DFT results

Crystal, Space group, experimental value, Theory, Remark, Result
KO4S, P-1, "formation enthalpy -1918 kJ/mol for K2S2O8 (triclinic, 298 K)", HSE06, doubtful: it relaxed to a cell whose proportions differ from the given one's by over 8%, ΔHf -1.51 eV atom⁻¹
InScZn, F-43m, -, PBEsol, without LO-TO splitting, highest-frequency Γ mode without LO–TO splitting 226 cm-1
Mg4O3Te5, R3, -, r²SCAN, -, V/N 20.5 Å3/atom
Co2IrTi3, P4/mmm, -, PBEsol, -, transverse sound velocity vt of the polycrystalline aggregate 2.531 km s⁻¹; Debye temperature from elastic wave velocities 357.9 K
Al6Hf2Ru3Ti, Imm2, -, PBEsol, doubtful: the gap is so narrow that the bands may be inverted, conduction-band effective mass 0.33 m_e
CN3RuTi3, Pmm2, -, r²SCAN, -, density ρ 6.352 g/cc; average nearest-neighbor distance 2.066 angstrom; a 3.049 angstrom; unit cell dimension b 4.233 angstrom; cell parameter along the c axis 6.051 angstrom; average of the 6 shortest interatomic distances from the Ru site 2.182 angstrom
BaLi2PSb, I4mm, -, PBEsol, -, ΔHf -0.80 eV atom⁻¹
ordered Mg0.5Zn0.5Te, I-42d, -, PET-MAD-S 1.6 (machine-learned potential), -, V/N 31.0 Å3/atom